First-principles data

Crystal  Space group  Theory  Result
tetragonal ZrRh8  No. 139  MS-PBEl  mean density of states in a window of roughly ±0.2 eV centred on E_F 1.278 states/eV per atom
tetragonal MnPtNi2  No. 123  PBEsol  mean density of states in a window of roughly ±0.2 eV centred on E_F 1.056 states/eV per atom; ⟨v_F⟩ 2.581 10⁵ m/s; spin polarisation near the Fermi level 16.35 %; Hill-averaged shear modulus G_H 103.1 GPa; Hill Young's modulus E_H 266.7 GPa; second-order elastic constant C11 303.6 GPa